DFT results

bare Mo(110), H2 adsorbed on a full inhibitor layer of trimethylamine (bound by NMe3 → C3H8N* + ½ H2; 3.3 per nm²), 1.54 nm² cell
functional: r2SCAN+rVV10
adsorption-induced change in cell dipole moment, positive with the positive end outward: -0.01 e Å
adsorption-induced change in work function, ΔW: 0.01 eV
shift in the adsorption energy due to zero-point vibrations: 0.06 eV
ΔS$_{ads}$ (harmonic, 250 °C, 1 bar): -76 J/(mol K)

methyl-terminated amorphous SiO$_{2}$ with residual OH (2.8 Si-CH$_{3}$ and 1.4 OH per nm²), a model of SiOCH, Si(NCO)4 adsorbed, surface cell area 1.45 nm²
functional: r2SCAN+rVV10
remark: one patch of a glass that a learned potential made; the slab may have a lower form
adsorption-induced change in cell dipole moment, positive with the positive end outward: -0.04 e Å
shift in the adsorption energy due to zero-point vibrations: 0.05 eV
ΔS$_{ads}$ (harmonic, 250 °C, 1 bar): -220 J/(mol K)

amorphous HfO2 with 6.7 OH per nm², carrying the product of O-H* + Ru(dmpd)2 → O-Ru(dmpd)* + Hdmpd, H2 adsorbed, 1.19 nm² cell
functional: r2SCAN+rVV10
remark: one patch of a glass that a learned potential made; the precursor's own reaction is doubtful
adsorption-induced change in cell dipole moment, positive with the positive end outward: 0.17 e Å
shift in the adsorption energy due to zero-point vibrations: 0.16 eV
ΔS$_{ads}$ (harmonic, 250 °C, 1 bar): -124 J/(mol K)

dimerized (100) face of Si$_{0.5}$Ge$_{0.5}$ (2×1 reconstruction, every dimer atom singly H-terminated), tetrakis(ethylmethylamido)hafnium adsorbed, surface cell area 1.22 nm²
functional: r2SCAN+rVV10
remark: crowded by its periodic images; one random arrangement of the alloy
adsorption-induced change in cell dipole moment, positive with the positive end outward: 0.16 e Å
shift in the adsorption energy due to zero-point vibrations: 0.01 eV
ΔS$_{ads}$ (harmonic, 250 °C, 1 bar): -222 J/(mol K)

clean tungsten (110) surface, H2 adsorbed on a full inhibitor layer of octylphosphonic acid (bound by OctPO3H2 → PC8H18O3* + ½ H2; 5.4 per nm²), surface cell area 1.48 nm²
functional: r2SCAN+rVV10
adsorption-induced change in cell dipole moment, positive with the positive end outward: 0.00 e Å
adsorption-induced change in work function, ΔW: 0.00 eV
shift in the adsorption energy due to zero-point vibrations: 0.16 eV
ΔS$_{ads}$ (harmonic, 250 °C, 1 bar): -125 J/(mol K)

non-crystalline Ta$_{2}$O$_{5}$ (OH coverage 4.7 nm⁻²) carrying the Ru(chd)(CO)$_{2}$* fragment of Ru(chd)(CO)$_{3}$ → Ru(chd)(CO)$_{2}$* + CO, H2 adsorbed, surface cell area 1.27 nm²
functional: r2SCAN+rVV10
remark: one patch of a glass that a learned potential made; the precursor's own reaction is doubtful; the slab has a lower form
adsorption-induced change in cell dipole moment, positive with the positive end outward: 0.01 e Å
shift in the adsorption energy due to zero-point vibrations: 0.05 eV
ΔS$_{ads}$ (harmonic, 250 °C, 1 bar): -71 J/(mol K)

Si(110) at 1 ML H coverage (one H on every top-layer Si), Mo(CO)6 adsorbed, surface cell area 1.25 nm²
functional: r2SCAN+rVV10
adsorption-induced change in cell dipole moment, positive with the positive end outward: 0.03 e Å
shift in the adsorption energy due to zero-point vibrations: 0.01 eV
ΔS$_{ads}$ (harmonic, 250 °C, 1 bar): -162 J/(mol K)

TiN(111), with a full layer of O in the places of the next N, and H on one O in three, carrying the product of O-H* + CoCp(CO)2 → O-Co(CO)2* + CpH, H2 adsorbed, surface cell area 0.93 nm²
functional: r2SCAN+rVV10
remark: includes a rearrangement of the surface; the precursor's own reaction is doubtful
adsorption-induced change in cell dipole moment, positive with the positive end outward: -0.12 e Å
adsorption-induced change in work function, ΔW: 0.23 eV
shift in the adsorption energy due to zero-point vibrations: 0.14 eV
ΔS$_{ads}$ (harmonic, 250 °C, 1 bar): -115 J/(mol K)